[HSE06] cubic KTaO3, (110) biaxial strain, ε = +0.5% (remark: doubtful): directionally averaged hole effective mass (harmonic mean) = 1.441 m_0
[r2SCAN] rhombohedral Ga2AlB2N5 (R3m, #160), P = 3 GPa: directionally averaged hole effective mass (harmonic mean) = 0.711 m_0
[r2SCAN+rVV10] triclinic C18H12N4 (P-1, #2) (remark: doubtful): directionally averaged hole effective mass (harmonic mean) = 0.743 m_0
[PBEsol] La2TiGeO7 (Cmc21), +3% shear strain between [001] and [100] (remark: doubtful): directionally averaged hole effective mass (harmonic mean) = 2.948 m_0
[r2SCAN] Pb2I3Br (P-3m1): directionally averaged hole effective mass (harmonic mean) = 0.858 m_0
[TASK] tetragonal Li2TlAsS4 (I-42m, #121), (100) biaxial strain, ε = +1.5% (remark: doubtful): directionally averaged hole effective mass (harmonic mean) = 0.612 m_0
[r2SCAN+D3(BJ)] CdSe (R-3m): directionally averaged hole effective mass (harmonic mean) = 0.598 m_0; vs expt.: CdSe (P63mc): hole mass 0.6 m_e
[PBEsol] Al3P2As (P3m1): directionally averaged hole effective mass (harmonic mean) = 0.311 m_0, Voigt–Reuss–Hill shear modulus = 43.57 GPa, Young's modulus E in the Hill approximation = 111.0 GPa, elastic stiffness c11 = 148.4 GPa, elastic stiffness c12 = 52.96 GPa
[rev-vdW-DF2] ε-TeI4, +1.5% [001] uniaxial strain: directionally averaged hole effective mass (harmonic mean) = 1.439 m_0, total energy per atom referenced to zero strain = 0.430 meV per atom, tension-positive uniaxial stress = 0.243 GPa
[HSE06] BaPdS2 (Cmcm), -2% biaxial strain in the (001) plane (remark: doubtful): directionally averaged hole effective mass (harmonic mean) = 1.619 m_0
[r2SCAN] K2ZrTiO6 (Cm), +1.6% uniaxial strain along [100], other dimensions held (remark: doubtful): directionally averaged hole effective mass (harmonic mean) = 4.608 m_0
[LDA] orthorhombic W3MoS8 (Imm2, #44), (010) biaxial strain, ε = -1%: directionally averaged hole effective mass (harmonic mean) = 0.732 m_0